* CdTiSnSe4Br2 (P3m1): HSE calculated bandgap energy 0.8 eV
* Ta6CoSb (Pm-3): r²SCAN calculated bandgap energy 0.0 eV
* zinc diarsenide (C2/c): HSE calculated bandgap energy 0.4 eV; vs lab value: ZnAs2 (P21/c): band gap 0.9 eV (298 K)
* LiAlGeSi6As2 (P3m1): r²SCAN calculated bandgap energy 0.1 eV